DFT results

We ran PBEsol on the point defect Mg_Al in Sc2InAlN4 (space group Cmmm) (1/6 substitution) and found that its theoretical largest energy gap near the Fermi level is 0.887 eV and its theoretical highest occupied to lowest unoccupied eigenvalue gap is 0.000 eV.